DFT results

| crystal | space group | system | functional | remark | result |
|---|---|---|---|---|---|
| AlC3Nb4 | P63/mmc | - | r2SCAN | - | near-Fermi-level density of states (DOS, window half-width ≈ 0.4 eV) 0.307 states/eV per atom |
| Ba2MnS6Sr | Fm-3m | - | PBEsol | - | near-Fermi-level density of states (DOS, window half-width ≈ 0.4 eV) 0.766 states/eV per atom; spin polarization near the Fermi level 4.49 %; maximum spin magnetic moment on a single atom 2.634 μB |
| IrNi3Si4 | R3 | Co_Ni, on 1 of 12 sublattice sites | HISS | - | near-Fermi-level density of states (DOS, window half-width ≈ 0.4 eV) 0.171 states/eV per atom |
| Ni5ScSn5Zr4 | R3m | Va_Zr⁰ (site 4 of 4), calculated in a cell of 45 atoms | PBEsol | - | near-Fermi-level density of states (DOS, window half-width ≈ 0.4 eV) 0.658 states/eV per atom |
| BiRh4Sn3Sr2 | P-4m2 | - | HSEsol | - | near-Fermi-level density of states (DOS, window half-width ≈ 0.4 eV) 0.455 states/eV per atom |
| C49 TiSi2 | Cmcm | neutral Si vacancy (8-fold site), 30-atom cell | AM05 | - | near-Fermi-level density of states (DOS, window half-width ≈ 0.4 eV) 0.335 states/eV per atom |
| Nb3Te4 | P63/m | - | OFR2 | - | near-Fermi-level density of states (DOS, window half-width ≈ 0.4 eV) 0.460 states/eV per atom |
| ScSe5 | Cmcm | Bi_Se (3-fold site), on 1 of 30 sublattice sites | HSE06+D3(BJ) | doubtful | near-Fermi-level density of states (DOS, window half-width ≈ 0.4 eV) 0.088 states/eV per atom |
| C3W2Zr2 | R-3m | - | HSE06 | - | near-Fermi-level density of states (DOS, window half-width ≈ 0.4 eV) 0.246 states/eV per atom |
| SeSi3Te3Y8 | R-3m | H_i⁰, calculated in a cell of 30 atoms | rev-vdW-DF2 | - | near-Fermi-level density of states (DOS, window half-width ≈ 0.4 eV) 0.384 states/eV per atom |
| CNTaW | P-6m2 | - | LDA | - | near-Fermi-level density of states (DOS, window half-width ≈ 0.4 eV) 0.202 states/eV per atom |
| IrCoZn6 | Pmm2 | - | HISS | - | near-Fermi-level density of states (DOS, window half-width ≈ 0.4 eV) 0.301 states/eV per atom |
| AuCu2 | I4/mmm | Ag_Au, 6.25% Ag doping | MVS | - | near-Fermi-level density of states (DOS, window half-width ≈ 0.4 eV) 0.293 states/eV per atom |
| YZrMo4 | F-43m | neutral Y vacancy, 24-atom cell | LDA | - | near-Fermi-level density of states (DOS, window half-width ≈ 0.4 eV) 1.062 states/eV per atom |
| cubic Laves phase Cr2Nb | - | Na_Nb, on 1 of 8 sublattice sites | HSE06 | - | near-Fermi-level density of states (DOS, window half-width ≈ 0.4 eV) 0.485 states/eV per atom |
| ZrMo2N3 | P63/mcm | B substituting for N, 16.7% B | PBEsol | - | near-Fermi-level density of states (DOS, window half-width ≈ 0.4 eV) 0.344 states/eV per atom |